DFT results

According to N12, MoSbBi (I4/mmm) (+0.5% isotropic strain within the (001) plane) has a density of electronic states g(E) within roughly 0.2 eV on either side of the Fermi level of 0.577 states/eV per atom.